ωB97M-V/SMD//B3LYP-D4 run on the aqueous cleavage of the Si-Si bond of SiH2(OH)-SiH2SiH3 (a cluster model of silicon) by HF2⁻, 3 further explicit waters, etchant at 1 mol/L, associative path (remark: this method missed its lab check) finished: G_rel of the product complex (25 °C, reference: infinitely separated reactants) = -106.2 kJ/mol
rev-vdW-DF2//r2SCAN+rVV10 run on Zr(NMe2)4 adsorbed on Ge(100)-(2×1), with one H on each dimer atom, molecular adsorption, coverage 0.78 nm⁻² (remark: not checked against measurements) finished: energy of adsorption, negative when adsorption is favorable = -0.60 eV
LAK on r2SCAN geometries run on amorphous InGaZnO4 with a low mass density of 5.53 g cm⁻³, In atom (bonded to 5 O; to 6 O without the defect; 2.40 Å from the defect) at an O vacancy (charge +2; the missing O was bonded to 2 In and 1 Ga; nearest metals In at 2.2 Å, Ga at 2.3 Å, In at 2.4 Å, In at 3.3 Å and Ga at 3.6 Å) (remark: such values missed their lab check, which had only other elements; a learned potential made the glass) finished: ¹¹⁵In C_Q = -185 MHz
scalar-relativistic r2SCAN run on single gas-phase pair of neutral B and Sb atoms, lowest state found, φ defined by V(r) = (Z_1Z_2e²/4πε_0r)φ(r) (remark: not checked against measurements) finished: screening function χ at an internuclear separation of 1.5 Å = 0.00119, screening function χ at an internuclear separation of 1.6 Å = 0.000271, screening function χ at an internuclear separation of 1.8 Å = -0.000869, screening function χ at an internuclear separation of 2 Å = -0.00142
ωB97M-V/SMD//B3LYP-D4 with no outer waters run on the aqueous conversion of [Hf(NH3)(OH)2(H2O)5]²⁺ (dodecahedral, singlet) to [Hf(NH3)(OH)2(H2O)3]²⁺ (octahedral, singlet), balanced by liquid water (remark: not checked against measurements) finished: change in standard Gibbs free energy at 25 °C = -8.8 kJ/mol
r²SCAN run on Mn impurity at the Σ7 (321)[-111] symmetric tilt grain boundary of face-centered cubic Ir, one solute per 0.83 nm² of boundary area (remark: only its sign was checked against measurements) finished: ΔW_sep per solute atom (Rice-Wang), solute at the most stable site of either fracture surface, negative for embrittlement = -0.87 eV, solute-induced change in work of separation, with the solute at its most stable site on either fracture surface = -0.17 J/m2
rev-vdW-DF2//r2SCAN+rVV10 run on Si(100)-(2×1), with one H on each dimer atom, tricarbonyl(trimethylenemethane)ruthenium adsorbed on a full inhibitor layer of butylphosphonic acid (bound by BuPO3H2 + H* → PC4H10O3* + H2; 5.1 per nm²), 1.18 nm² cell (remark: not checked against measurements) finished: adsorption energy for molecular (undissociated) adsorption, negative if favourable = -0.38 eV
ωB97X-D3(BJ) run on gaseous SnH(OMe)3⁻, doublet, anion of: hydridotrimethoxotin finished: min Hirshfeld ρ_spin(OMe) over individual ligands = 0.03, max Hirshfeld ρ_spin(OMe) over individual ligands = 0.19
r2SCAN on an unrelaxed geometry taken from a crystal run on gaseous Ni(C6H14NO)2 (C6H14NO has SMILES CN(C)C(C)(C)C[O-]), from the crystal with space group Pbca, 4 formula units per primitive cell finished: energy of the S = 1 state relative to the S = 0 state = 47 kJ/mol
RPBE//rev-vdW-DF2 run on the reaction Ti(CH3C(CH2)CH3)I3* → TiI3* + CH3C(CH2)CH3* on Al-terminated Al3Ti(110) (remark: this method puts whole depositions too far uphill) finished: reaction energy at infinite separation of the adsorbed species = -0.62 eV
RPBE + defect scattering theory run on cubic CoSi2 (cobalt disilicide) (space group Fm-3m), P in an interstitial position (P_i) (remark: not checked against measurements; a host atom left its site as it relaxed) finished: specific residual resistivity (dilute limit) = 13.9 μΩ cm per at.%
RPBE//r2SCAN+rVV10 run on HCl/hydroxylated m-HfO2(001), θ(HCl) = 5.7 nm⁻², bridging OH before adsorption 7.6 nm⁻², reaction HCl(g) → HCl(surface, split or whole), 1.05 nm² supercell (remark: not checked against measurements; a rebuilt layer, which a real surface needn't reach) finished: average reaction energy from zero to this coverage = -0.40 eV, mean reaction energy between 3.8 nm⁻² and this coverage = 0.19 eV
scalar-relativistic MP2 run on an isolated pair of neutral Ge and Pb atoms, lowest electronic state found, head-on collision, by centre-of-mass energy (remark: not checked against measurements; lacks spin-orbit coupling, which matters here) finished: minimum approach distance at an energy of 1 eV = 1.923 angstrom, minimum approach distance at an energy of 3 eV = 1.826 angstrom, minimum approach distance at an energy of 10 eV = 1.644 angstrom, minimum approach distance at an energy of 30 eV = 1.425 angstrom, minimum approach distance at an energy of 100 eV = 1.165 angstrom
r²SCAN run on 4H-carborundum (space group P63mc), O-B pair (O_i–B_C), lowest formation energy configuration for each q (remark: not checked against measurements) finished: relaxation volume ΔV_rel of the -1 charge state, Fermi energy at the valence band edge = 14.6 Å³, relaxation volume (charge state -1, electron reservoir at the CBM) = 14.2 Å³, change in formation energy per unit tensile biaxial strain in the (001) plane for charge state -1 with the Fermi level at the valence band maximum = -433 meV/%, strain derivative of the defect formation energy for uniaxial stress along [100] (tensile strain positive), charge state -1, EF at the VBM, minimum over defect orientations = -232 meV/%, upper limit over orientations of the formation energy vs. tensile strain slope, uniaxial stress along [100], charge -1, Fermi energy at the valence band edge = -56 meV/%
LDA run on polar orthorhombic (Pca2_1) HfO2, Al on 3.12% of cation sites, Gd on 3.12% of cation sites, compensating O vacancies on 1.56% of O sites, 0 GPa, one Hf30AlGdO63 quasirandom supercell, spatially uniform +P to −P switching, cross-plane oxygen motion through Pbcm (remark: the same calculation in r2SCAN+rVV10 missed its lab check; real films switch at far lower fields) finished: theoretical intrinsic coercivity from the steepest slope of the polarization-reversal path, forward = 16.7 MV/cm, ideal coercive field from the steepest point of the switching energy profile, backward = 16.2 MV/cm
r2SCAN-D4//ωB97X-D3(BJ) run on the gas-phase dissociative electron attachment e⁻ + TiF4(thf) → TiF4⁻ + THF, thf: tetrahydrofuran (remark: not checked against measurements) finished: Eth (thermochemical, 0 K) = -0.41 eV
r²SCAN run on B-diniobium pentoxide, Si on the Nb site (Si_Nb) (remark: the spin is unsure) finished: unpaired electron number in the q = +3 state = 2, unpaired electron number in the q = -1 state = 0.0, local magnetic moment on the Si atom in charge state +3, within its PAW sphere = 0.00 Bohr magnetons
binary-encounter-Bethe (BEB) theory on Hartree-Fock orbitals with an ωB97M-V threshold run on gaseous WO(NMe2)2, name: bis(dimethylamido)oxotungsten (remark: not checked against measurements; Hartree-Fock's electronic state may differ from DFT's) finished: maximum total electron-impact ionization cross section = 21.5 Å², electron energy at the ionization cross section maximum = 76 eV
PBE0-D3(BJ) run on the gas-phase reaction ZrCl3(NHiPr) → ZrCl3(NH2) + propene (remark: not checked against measurements) finished: reaction enthalpy at 298 K = 89.2 kJ/mol, entropy of reaction at 298 K and 1 bar = 197 J/(mol K)
HSE06 run on wurtzite AlN with Zn on 12.5% of the cation sites and Mo on 4.17% of the cation sites, stress-free, one quasi-random Al40Zn6Mo2N48 cell (remark: not checked against measurements) finished: lattice parameter a = 3.144 angstrom, lattice parameter c = 5.011 angstrom
detailed balance with unit sticking on rev-vdW-DF2 run on SiH4 adsorbed on Si-terminated ZrSi2(021) (axes c < a < b) (remark: this method missed its lab check on binding energies) finished: log10 k_des (s⁻¹) at 200 °C = 11.6, log10 k_des (s⁻¹) at 300 °C = 12.1, log10 k_des (s⁻¹) at 400 °C = 12.4
r2SCAN+rVV10 on rev-vdW-DF2 geometries run on clean Ta(110) single-crystal surface, ordered monolayer of the carboxylic acid C19H38O2 (R-COOH → RCOO* + ½ H2, R = octadecyl), molecular coverage 3.72 nm⁻², 2 per periodic cell (remark: not checked against measurements) finished: substrate work function before coating = 5.02 eV
transition-state theory on HSE06-D3(BJ)//r2SCAN+rVV10 run on clean Si(001)-2×1 at an in-plane strain of −3.0%, reaction Te (adatom) + Si (top layer) → Te (top layer) + Si (adatom) (an adatom's exchange into the top layer), 2.22 nm² supercell (remark: not checked against measurements) finished: log k (base 10, s⁻¹), 400 °C = -0.3, log k (base 10, s⁻¹), 600 °C = 2.8, log k (base 10, s⁻¹), 800 °C = 4.7, log k (base 10, s⁻¹), 1000 °C = 6.0
PBEsol run on clean Si0.5Ge0.5(001)-2×1, band of the Si-Si stretch of SiH3 bonded to Si (mixed with the motion of the slab's own bonds; one mode per cell) at the reacting site after the step SiH4(g) → SiH3* + H* (at the two atoms of one dimer (bare Si and bare Si)), 2.5 nm² surface cell (remark: the product may have lower forms) finished: avg. bond length (stretching bonds) = 2.336 angstrom